Calculated properties

Formula  System  Theory  Remark  Arrhenius activation energy of molecular desorption (400 °C) [eV]  Log10 of the prefactor of molecular desorption in s⁻¹ (400 °C)  Log10 of the rate constant of molecular desorption in s⁻¹ (250 °C)  Log10 of the rate constant of molecular desorption in s⁻¹ (400 °C)  Log10 of the rate constant of molecular desorption in s⁻¹ (550 °C)
a-SiO2 with a surface OH coverage of 4.1 per nm²  MoCl5 adsorbed on a full inhibitor layer of trimethoxy(propyl)silane (bound by Si(nPr)(OMe)3 + H* → SiC5H13O2* + CH4O; 2.8 per nm²), less one molecule per cell,, cell footprint 1.45 nm²  transition-state theory on r2SCAN+rVV10  not checked against measurements; one patch of a glass that a learned potential made; the slab has a lower form; with estimated vibrations  1.11  18.0  7.3  9.7  11.2